{"compound": "an O vacancy near the interface of HfO2/SiO2 on Si(001)", "system": "0.1 Å into the amorphous HfO2 from interface 3, the second interface of SiO2 with HfO2, at a site bonded to 2 Hf + 1 Si", "method": "HSE06 hybrid DFT", "remark": "one site in one model; shallow levels aren't counted; a lower structure may be missing", "stable charge state at the Si VBM [e]": 2, "stable charge state at the Si CBM [e]": 0.00}
{"compound": "dimerized Si(100) (2×1) with a single F chemisorbed on every dimer atom", "system": "one impact of a neutral 5 eV Cl atom, vertical incidence, aimed 0.1 Å from the highest Si, line passing 0.59 Å from an F at z = +1.5 Å and 0.10 Å from an Si at z = 0 (z up from the top), slab 0 K, depth below the host's top atom, negative above", "method": "r²SCAN molecular dynamics", "remark": "one trajectory, not a mean", "instantaneous depth of the bombarding particle 90.1 fs into the trajectory [Å]": -1.72, "instantaneous depth of the bombarding particle 118 fs into the trajectory [Å]": -1.14, "instantaneous depth of the bombarding particle 197.8 fs into the trajectory [Å]": -0.66, "instantaneous depth of the bombarding particle 239.4 fs into the trajectory [Å]": -1.22, "instantaneous depth of the bombarding particle 279.4 fs into the trajectory [Å]": -1.73, "instantaneous depth of the bombarding particle 360.5 fs into the trajectory [Å]": -2.34}
{"compound": "Al8SbAs7", "space_group": "F-43m, No. 216", "system": "Rh_Al, ordered alloy, 16e, first shell 3 As and 1 Sb at 2.49 Å on average, optimal growth conditions for the defect, Δμ_Rh = -1.79 eV, Δμ_Al = -0.54 eV (elemental reference)", "method": "r²SCAN with HSE06 band edges", "remark": "not checked against measurements", "defect formation energy E^f for a mid-gap Fermi level [eV]": 3.37}
{"compound": "H2 adsorbed on the Rh(211) surface with 2.2 preadsorbed acetylacetonate ligands per nm²", "system": "1.78 nm² cell, acac: acetylacetonate", "method": "RPBE//rev-vdW-DF2", "remark": "the same calculation in rev-vdW-DF2 missed its lab check on clean surfaces; it may split as it lands", "surface binding energy of the adsorbate, E_b (negative if bound) [eV]": -0.07}
{"compound": "α-quartz silicon dioxide", "system": "Li_i-Sn_Si complex, charge 0, spin 1/2, about C1 symmetry, nucleus: O with 2 Si at 1.61 Å, 3.24 Å from the atom with the most spin", "method": "DD-PBE0 on HSE06 geometries", "Fermi contact hyperfine coupling a_iso of ¹⁷O [MHz]": -32.6, "¹⁷O dipolar hyperfine coupling T (A∥ = a_iso + 2T) [MHz]": -3.47, "¹⁷O quadrupole coupling constant [MHz]": -5.65, "integrated spin magnetization in the atom's Voronoi volume [electrons]": 0.058}
{"compound": "wet-etch step in which aqueous F⁻ breaks the Nb-O bond of the Nb2O5 cluster model NbO(OH)2-ONbO(OH)2", "system": "3 extra explicit H2O, [etchant] = 1 M, incoming ligand coordinates to the metal first", "method": "ωB97M-V/SMD//B3LYP-D4", "remark": "this method missed its lab check; no saddle was found, so a constrained structure stands in for it; includes the metal's uptake of water; the metal may hold too few waters; forms with a further bridge, which can be much lower, were left out", "G_rel(TS2) at 25 °C (Nb–O bond rupture, isolated reactants = 0) [kJ mol⁻¹]": -18.2}
{"compound": "elementary step H2* → 2 H* on the Si-terminated (10-12) surface of TaSi2 bearing 11.8 preadsorbed Si per nm²", "system": "cell cross-section 1.53 nm^2", "method": "RPBE//rev-vdW-DF2", "transition-state energy relative to the adsorbed reactant [eV]": 0.70, "reverse activation barrier from the separately adsorbed products [eV]": 1.76, "saddle-point energy with respect to the gaseous reactant [eV]": 0.74}
{"compound": "CCHCHCHC(ads) → CHCHCHC(ads) + C(ads) on tetragonal MoSi2(110) with mixed Mo–Si termination", "method": "optB88-vdW//rev-vdW-DF2", "remark": "not checked against measurements", "reaction energy at infinite separation of the adsorbed species [eV]": 0.07}
{"compound": "missing oxygen atom near the interface of o-Hf0.5Zr0.5O2(100) on a-Al2O3", "system": "interface 1 + 3.3 Å into o-Hf0.5Zr0.5O2, 1 hafnium + 2 zirconium neighbours", "method": "HISS", "remark": "one site in one model; the same calculation in HSE06 missed its lab check", "effective U for charge state +1 [eV]": 0.52, "effective U for charge state 0 [eV]": 1.01, "effective U for charge state -1 [eV]": -0.05}
{"compound": "alpha-aluminium oxide", "system": "Te_O, total magnetic moment 0 μB for q = +4 and 1 μB for q = +3", "method": "HSE06 hybrid DFT", "remark": "it has rearranged away from the named sites; one charge is never the lowest (negative U); an unsure charge correction; such values missed their lab check", "full width at half maximum of the emission band at 0 K for electron capture at charge +4 [eV]": 0.66, "spectral width of the emission at T = 0 K (h⁺ capture, initial q = +3) [eV]": 0.66}
{"compound": "In2SeTe2 monolayer, α-In2Se3 structure, selenium-indium-tellurium-indium-tellurium from the bottom", "system": "AbCaB phase, octahedral–octahedral, middle anion central, in-plane lattice held at the polar value, zero at the polar form with the fourfold cation beneath", "method": "r2SCAN meta-GGA", "remark": "not checked against measurements; rough, as the gap is nearly or fully closed", "energy relative to the polar phase [meV per 5-atom cell]": 159.11}
{"compound": "niobium trialuminide (NbAl3)", "space_group": "I4/mmm, No. 139", "system": "W_Al, energetically preferred site among the inequivalent ones", "method": "r2SCAN meta-GGA", "Bader charge on W [e]": -1.47, "μ(W) [μ_B]": 0.43, "V_rel [Å³]": 2.9, "closest W-Nb contact [Å]": 2.75, "closest W-Al contact [Å]": 2.86}
{"compound": "TiF4* on H-precovered Al-terminated γ-TiAl(110) (8.8 H per nm²)", "system": "cell cross-section 1.37 nm^2", "method": "optB88-vdW//rev-vdW-DF2", "remark": "the same calculation in rev-vdW-DF2 missed its lab check on clean surfaces", "surface binding energy of the adsorbate, E_b (negative if bound) [eV]": -2.88, "ΔE_ads relative to the clean surface (positive = weaker adsorption) [eV]": -0.22}
{"compound": "niobium metal (Nb)", "system": "diffusion of Nb-site Au via Nb vacancies, path: the lowest for long-range travel", "method": "r2SCAN meta-GGA", "remark": "an unconfirmed saddle; the same calculation in PBEsol missed its lab check", "lowest principal value of the migration dipole tensor, P_saddle − ⟨P_ground⟩ with the ground state averaged over its orientations (positive when it dilates the lattice) [eV]": -4.8, "ΔP_2 (ΔP_1 ≤ ΔP_2 ≤ ΔP_3), principal values of the saddle-point elastic dipole minus the orientation-averaged ground-state dipole, positive = expansive [eV]": 3.6, "highest principal value of the activation elastic dipole tensor (saddle point minus orientation-averaged ground state, positive for expansion) [eV]": 3.6}
{"compound": "indium(III) phosphide (InP)", "system": "H_i-Mg_In complex, charge 0, C3v symmetry, atom: the defect's H, with 1 P and 1 Mg as neighbours", "method": "r2SCAN meta-GGA", "remark": "the cell may be too small", "largest eigenvalue of the on-site force-constant matrix (all other atoms held fixed) [eV/Å²]": 22.0, "intermediate principal value of the onsite force-constant tensor Φ_ii (all other atoms clamped) [eV/Å²]": 0.47, "on-site force constant along the softest direction (all other atoms fixed) [eV/Å²]": 0.45, "ΔZPE (H − D, harmonic approximation) [meV]": 56}
{"compound": "the reaction SiH2CH2CHCH2* → SiHCH2CHCH2* + H* on Ni/Si-terminated NiSi(010) (axes b < a < c)", "method": "r²SCAN+rVV10//rev-vdW-DF2", "remark": "the same calculation in rev-vdW-DF2 missed its lab check", "transition-state energy relative to the adsorbed reactant [eV]": 0.25}
{"compound": "amorphous indium gallium zinc oxide with an atomic ratio of In:Ga:Zn = 4:1:1", "system": "In atom (bonded to 5 O at 2.09 to 2.18 Å), defect-free, melt-quenched sample 5", "method": "r²SCAN with semicore states", "remark": "such values missed their lab check, which had only other elements; a learned potential made the glass", "QCC C_Q for In-115 [MHz]": 294}
{"compound": "single H trapped at an O vacancy in amorphous In–Sn–O with an In:Sn cation ratio of 1:1", "method": "HSE06 hybrid DFT", "remark": "a learned potential made the glass; not checked against measurements; leaves out levels buried in the valence band; some of its traps are shallow in r2SCAN, and may ionise in a larger cell", "site-to-site spread (SD) of the occupied defect Kohn-Sham eigenvalue, charge state -1 [eV]": 0.30}
{"compound": "amorphous Ga2O3", "system": "O atom (bonded to 3 Ga; 2.96 Å from the defect) at an O vacancy (charge +2; the missing O was bonded to 3 Ga; nearest metals Ga at 1.4 Å, Ga at 2.0 Å, Ga at 2.3 Å, Ga at 2.7 Å and Ga at 3.3 Å)", "method": "LAK on r²SCAN geometries", "remark": "such values missed their lab check; a learned potential made the glass", "¹⁷O quadrupole coupling constant (C_Q) [MHz]": 4.61}
{"compound": "amorphous In-Zn oxide (In:Zn = 2:1)", "system": "In atom (with a share of the trapped electrons; neighbours O at 2.05, 2.12 and 2.35 Å; nearest metal In at 2.77 Å; 2.67 Å from the defect) at interstitial H (charge -1; as a hydroxyl; nearest metals Zn at 2.4 Å, Zn at 2.5 Å, In at 2.7 Å, In at 2.8 Å and In at 3.0 Å)", "method": "LAK on r²SCAN geometries", "remark": "such values missed their lab check, which had only other elements; a learned potential made the glass; metals trap two of the electrons, and in HSE06 such forms are almost never as stable as charge +1; includes a lasting rearrangement of the glass", "QCC C_Q for In-115 [MHz]": -451, "EFG tensor asymmetry": 0.72}
{"compound": "Al(C2H5)2(Cp)(ads) → Al(C2H5)(Cp)(ads) + C2H5(ads) on RuAl(110) with Al/Ru termination", "method": "RPBE//rev-vdW-DF2", "remark": "the top lies below the separated reactants or products", "saddle-point energy with respect to the gaseous reactant [eV]": -0.90}
{"compound": "niobium mononitride (NbN)", "space_group": "P-6m2, No. 187", "system": "migration of the Ge interstitial", "method": "optB86b-vdW on r²SCAN geometries", "remark": "not checked against measurements", "migration barrier within the (001) plane [eV]": 2.41, "upper bound on the 3D migration barrier [eV]": 3.72, "highest saddle-point energy along the Ge diffusion path relative to bulk Ge [eV]": 11.80, "true interstitial energy above the ground-state configuration on a host lattice site [eV]": 1.74, "migration barrier for purely interstitial diffusion, without occupying a host lattice site [eV]": 1.81}
{"compound": "amorphous In-Ga-Zn oxide (In:Ga:Zn = 1:3:6)", "system": "Ga atom (bonded to 4 O; 3.03 Å from the defect) at interstitial H (charge -1; as a hydroxyl; nearest metals Ga at 2.5 Å, Zn at 2.5 Å, In at 3.0 Å, In at 3.0 Å and Ga at 3.0 Å)", "method": "LAK on r²SCAN geometries", "remark": "such values missed their lab check; a learned potential made the glass; it may ionize in a larger cell; metals trap two of the electrons, and in HSE06 such forms are almost never as stable as charge +1", "⁷¹Ga quadrupolar coupling constant C_Q [MHz]": 17.2}
{"compound": "CH3OH adsorbed on Mo(110) precovered with 1.8 CH2CHCHCH2 per nm²", "system": "1.12 nm² cell", "method": "RPBE//rev-vdW-DF2", "remark": "the same calculation in rev-vdW-DF2 missed its lab check on clean surfaces; the layer has a lower arrangement that the search missed", "surface binding energy of the adsorbate, E_b (negative if bound) [eV]": -0.05, "ΔE_ads relative to the clean surface (positive = weaker adsorption) [eV]": 0.23}